Computed values

When In2Sb2O5Cl2 (space group P-1, no. 2) is calculated with r²SCAN+rVV10, the mean Bader basin volume (In) is 12.5 Å³, the mean Bader basin volume (Sb) is 22.5 Å³, the mean Bader basin volume (O) is 14.7 Å³ and the mean Bader basin volume (Cl) is 29.8 Å³.